DFT results

Task: estimate the PBEsol result for CdO₅Se₂ (001) in C2/c (5.2 Å thick film).
Answer: electron affinity 3.35 eV

Q: What does r2SCAN give for HgK₄P₂ (11-20) in R-3m (8.4 Å thick film)?
A: The ionization potential is 2.83 eV.

Task: estimate the HSE06@PBE result for the (11-20) surface of hexagonal Y2O2S in P-3m1 (3.8 Å film).
Answer: theoretical smallest direct gap 3.969 eV

Task: estimate the EAM (force field) result for Ag₃Al₄ (100) in C2/m (17.2 Å thick film).
Answer: surface energy 1.06 J/m²

Task: estimate the revPBE result for fcc Ag (001) (8.2 Å thick film).
Answer: work function 3.95 eV
In the lab, it shows a work function of 4.64 eV (fcc, single crystal, (001) face).

Task: estimate the PET-OMat-S (machine-learned potential) result for the (100) surface of Ru5Rh2 in C2/m (8.8 Å film).
Answer: surface energy 2.60 J/m²

Q: What does SevenNet-l3i5 (machine-learned potential) give for neutral Sc_Y (site 2 of 2) in AlO₆ScY₂ in R3 (40-atom supercell, referenced to the pure elements)?
A: The formation energy is 0.40 eV.

Q: What does PET-OMAD-S (machine-learned potential) give for Zr2CAl MAX phase in P63/mmc?
A: The volume is 16.9 Å³ per atom.